At the r2SCAN level, TmPt2Al (P6_3/mmc, hexagonal) shows a heat of formation of -1.31 eV atom⁻¹.